First-principles data

## Rb3Ce2ScS6 in C2/m, monoclinic
hybrid DFT (HSE06) results
theoretical smallest direct band-gap energy E_g,dir: 2.84 eV

## Ba3GaS4Cl in Pnma, orthorhombic
hybrid DFT (HSE06) results
theoretical smallest direct band-gap energy E_g,dir: 4.20 eV
theoretical band gap including spin-orbit coupling: 4.19 eV